Simulation summary

Compound	Symmetry	Case	experimental value	Functional	Remark	Result
Pb2HgO2Cl2	C2/m	(110) surface, 7.3 Å film	-	r²SCAN	-	mean nearest-neighbor separation 2.308 Å; geometric slab thickness excluding atomic radii 8.228 Å; closest atom–atom distance 2.008 Å
LaIrSbO(100) slab	No. 129	6.3 Å thick	-	GGA-PBEsol	-	workfunction 3.62 eV
Ni5Ga2Si	I4/mmm	-	-	SevenNet-0 (machine-learned potential)	-	bulk modulus B0 197 GPa
SrCuCo2F8	Cmmm	(100) surface, 10.2 Å film	-	HSE	-	valence band maximum below the vacuum level 7.40 eV
CuO	No. 131	Bi incorporated on the Cu sublattice, 1 out of 16	-	r²SCAN+SOC	-	energy of substitution 0.91 eV
CaCu4P2	P42/mnm	(001) surface, 7.5 Å film	-	r²SCAN	-	surface formation energy 1.11 J m⁻²
MnP-type RhGe(001) slab	-	9.7 Å thick	-	r²SCAN	-	workfunction 4.65 eV
Sr₂B₂S₅	No. 1	P incorporated on the S sublattice (site 5 of 5), 1 out of 20	-	r²SCAN	-	energy of substitution 2.77 eV
Ta4In	C2/m	-	-	MVS	-	computed bandgap 0.00 eV
Pd₃In	No. 194	neutral antisite In on the Pd sublattice, 24 atoms/cell	-	r²SCAN	-	electronic DOS in a window of about ±0.4 eV centered on the Fermi energy 0.402 states/eV per atom
chalcopyrite CuAlSe₂	-	Pd incorporated on the Cu sublattice, 1 out of 16	-	optB88-vdW	doubtful: it includes the strain energy of another functional's geometry	energy of substitution 1.02 eV
VFe2Pt3	-	(110) film, about 8 Å thick ({110} on the underlying tetragonal axes), with Os for the outermost Fe	-	GGA-PBEsol	doubtful	workfunction 5.20 eV
FePt₂	-	(101̄0)-oriented film, ~13 Å thick	-	LDA	-	workfunction 5.42 eV
Ag₂FeSnSe₄	No. 31	-	Ag2FeSnSe4 (phase not stated): formation enthalpy = -252.4 kJ/mol (298 K, EMF of galvanic cells)	GGA-PBEsol	not the ground state	formation energy from the elements -0.15 eV/atom
Pt₂Pd₃Cu	No. 123	-	-	r²SCAN	-	single-crystal elastic constant C33 238.5 GPa; single-crystal elastic constant C44 79.58 GPa; Poisson's ratio from the Hill-averaged bulk and shear moduli 0.373; longitudinal sound speed in the polycrystalline material 4.396 km/s; transverse elastic wave velocity in the polycrystal 1.977 km/s; Debye temperature from elastic constants 272.6 K
MoIr₆Rh	No. 187	neutral B interstitial, 24 atoms/cell	-	TM	-	electronic DOS in a window of about ±0.4 eV centered on the Fermi energy 0.980 states/eV per atom
Cs₂PbSbH(010) slab	No. 11	9.3 Å thick	-	PBEsol+D3(BJ)	-	valence band maximum below the vacuum level 2.23 eV
Nb₂WCrC₂(110) slab	No. 99	4.4 Å thick	-	HSE	doubtful: it includes the strain energy of another functional's geometry	surface formation energy 2.48 J m⁻²
SnSSe	P3m1	P substituting for Se (site 4 of 4), 8.33% P	-	Hartree-Fock	doubtful	net spin magnetization integrated over the cell 0.000 Bohr magnetons; highest spin magnetic moment among all atomic sites 0.000 Bohr magnetons
HfZrS₂Se₂	No. 10	Bi incorporated on the Se sublattice (next to 3 Zr), 1 out of 8	-	LDA	doubtful	net spin magnetization integrated over the cell 0.002 Bohr magnetons; highest spin magnetic moment among all atomic sites 0.000 Bohr magnetons
ordered GeSe₀.₅Te₀.₅(010) slab	No. 8	6.1 Å thick	-	vdW-DF3-opt2	-	E_vac − E_CBM 4.50 eV
RuPt₄Pd₃(100) slab	No. 139	9.7 Å thick	-	HSE	doubtful: it includes the strain energy of another functional's geometry	surface formation energy 2.03 J m⁻²
CaScSb	No. 129	neutral Xe interstitial, 24 atoms/cell	-	GGA-PBEsol	-	electronic DOS in a window of about ±0.4 eV centered on the Fermi energy 0.955 states/eV per atom
Cr2TiTa2C5	R3m	Mn substituting for Ti, 1 in 4	-	MS-PBEl	not the ground state; doubtful: it includes the strain energy of another functional's geometry	energy of substitution 2.83 eV